Computed values

[HSE06 ΔSCF on r²SCAN+rVV10 geometries] bare β-Si3N4(0001), F atom (in CHF; bonded to C) of reacted CHF3 (split into CHF (on N) and 2 × F (on Si)), coverage 0.67 per nm² (remark: its lab check passed, but had no case like this; the surface is metastable, as it has a lower form; other products may be lower; less sure, as electrons probably drifted into a level that the hole pulls down): F 1s core-level binding energy (CLBE, from the surface's pre-adsorption vacuum level, aligned to one measured peak) = 693.90 eV
[PBEsol ΔSCF on r²SCAN+rVV10 geometries] aminated monoclinic HfO2(001) (bridging NH2: 3.8 nm⁻², bridging OH: 3.8 nm⁻²), F atom (in C5HF6O2; bonded to C; one of 6 alike) of reacted hexafluoroacetylacetone (enol) (split into C5HF6O2 (on Hf) and H (on O)), coverage 0.95 per nm² (remark: its lab check passed, but had no case like this; the surface is metastable, as it has a lower form; other products may be lower): F 1s core-level binding energy (CLBE, from the surface's pre-adsorption vacuum level, aligned to one measured peak) = 692.65 eV